Calculated properties

r²SCAN+D3(BJ)-ATM gives Nb4TiCN4 (R3m, no. 160) a density of states within about 0.2 eV of the Fermi level of 0.420 states/eV per atom.